DFT results

Crystal	Symmetry	System	Theory	Volume [Å³/atom]
cubic B$_6$Co$_{21}$Ga$_2$	Fm-3m	at 2 GPa	r2SCAN	9.6